DFT results

Compound & Space group & Theory & B$_{0}$ [GPa] \\
\hline
ordered Hf$_{0.2}$Ti$_{0.8}$C & I4/m, No. 87 & PBEsol & 260 \\